PtAuGa2 [Pmc21]; r²SCAN+SOC; average DOS within approximately ±0.2 eV of the Fermi level 0.259 states/eV per atom
Ru2AlSi (110) [P4/mmm], 4.1 Å film; r2SCAN meta-GGA; average DOS within approximately ±0.2 eV of the Fermi level 0.900 states/eV per atom
IrIn2O6 (001) [Pnnm], 13.1 Å film; r²SCAN+D3(BJ); average DOS within approximately ±0.2 eV of the Fermi level 0.514 states/eV per atom
MnIr5, (010) thin film, about 11 Å thick, with Rh for the outermost Ir; BEEF-vdW; average DOS within approximately ±0.2 eV of the Fermi level 1.114 states/eV per atom; spin polarization around the Fermi energy 22.88 %; maximum atom-resolved spin moment 2.529 μ_B
Ta5W4Zn, (101) thin film, about 13 Å thick ({510} on the underlying cubic axes); GGA-PBEsol; average DOS within approximately ±0.2 eV of the Fermi level 0.682 states/eV per atom
NaZrS2 [R-3m]; DFT-LDA; average DOS within approximately ±0.2 eV of the Fermi level 0.422 states/eV per atom; mean Fermi velocity ⟨vF⟩ 4.860 10⁵ m/s
RhCu5 (101) [P4/mmm], 10.0 Å film; r²SCAN+SOC; average DOS within approximately ±0.2 eV of the Fermi level 0.586 states/eV per atom
Ag3CuAl3 (110) [I4mm], 10.5 Å film; HISS; average DOS within approximately ±0.2 eV of the Fermi level 0.193 states/eV per atom
CaMgIn [P4/nmm], (001) surface, 16.4 Å film; mBEEF (remark: doubtful); average DOS within approximately ±0.2 eV of the Fermi level 0.559 states/eV per atom
Ca3Mg2Al7 (100) [C2/m], 9.2 Å film; GGA-PBEsol (remark: doubtful); average DOS within approximately ±0.2 eV of the Fermi level 0.479 states/eV per atom
Sc2N [R-3m], (11-20) surface, 8.0 Å film; GGA-PBEsol; average DOS within approximately ±0.2 eV of the Fermi level 1.005 states/eV per atom
Sc6Sb5Se (010) [C2/m], 18.3 Å film; r2SCAN meta-GGA; average DOS within approximately ±0.2 eV of the Fermi level 0.351 states/eV per atom
SrAu2Al2 [I4/mmm]; r²SCAN+SOC; average DOS within approximately ±0.2 eV of the Fermi level 0.471 states/eV per atom
TaNiAl2 (110) [P4/mmm], 6.0 Å film; HSE06 hybrid DFT; average DOS within approximately ±0.2 eV of the Fermi level 0.497 states/eV per atom
Sc5SiSe4 [I4/m]; HSEsol; average DOS within approximately ±0.2 eV of the Fermi level 0.400 states/eV per atom
Au2SbTe [R-3m]; HSE06 hybrid DFT; average DOS within approximately ±0.2 eV of the Fermi level 0.476 states/eV per atom; mean Fermi velocity ⟨vF⟩ 9.652 10⁵ m/s
NbPtGe (11-20) [P-6m2], 10.8 Å film; HSE06 hybrid DFT; average DOS within approximately ±0.2 eV of the Fermi level 0.452 states/eV per atom
La2AsTe [R-3m]; HSE12; average DOS within approximately ±0.2 eV of the Fermi level 0.341 states/eV per atom; mean Fermi velocity ⟨vF⟩ 7.034 10⁵ m/s
Nb5Ru3 [P4/mmm]; HSE06 hybrid DFT; average DOS within approximately ±0.2 eV of the Fermi level 0.732 states/eV per atom
Mg3La2Pd2, (100) thin film, about 14 Å thick (on the ordered crystal's own axes); r2SCAN meta-GGA; average DOS within approximately ±0.2 eV of the Fermi level 0.676 states/eV per atom
Ca2LaN2 [R-3m], (11-20) surface, 5.5 Å film; GGA-PBEsol; average DOS within approximately ±0.2 eV of the Fermi level 0.329 states/eV per atom
PuRu (110) [Pm-3m], 11.7 Å film; WC (remark: doubtful); average DOS within approximately ±0.2 eV of the Fermi level 2.693 states/eV per atom; spin polarization around the Fermi energy 74.80 %; maximum atom-resolved spin moment 4.724 μ_B
Heusler ScPd2Sn [Fm-3m]; r²SCAN-L; average DOS within approximately ±0.2 eV of the Fermi level 0.482 states/eV per atom; mean Fermi velocity ⟨vF⟩ 4.962 10⁵ m/s
PtNiAl2 (110) [Fm-3m], 6.3 Å film; HSE06 hybrid DFT; average DOS within approximately ±0.2 eV of the Fermi level 0.316 states/eV per atom